Simulation summary

According to r2SCAN+rVV10, Cu(100) covered by one pseudomorphic Zn monolayer (remark: the added element's arrangement is assumed) has a d-band centre of top-layer Zn relative to the Fermi level of -7.67 eV.